DFT results

[r2SCAN+rVV10//rev-vdW-DF2] dissociation of adsorbed CHCHCHCHCH into adsorbed CHCHCHCCH and H on Cu(111) (remark: the same calculation in rev-vdW-DF2 missed its lab check; the barrier may be too low, as DFT didn't follow the whole path): barrier height from the adsorbed reactant to the transition state = 1.49 eV
[RPBE//rev-vdW-DF2] Ir(CH2CHCH2)(CO) dissociation into Ir(CO) and CH2CHCH2 on the Si-terminated (011) surface of IrSi (lattice axes b < a < c): barrier height from the adsorbed reactant to the transition state = 0.34 eV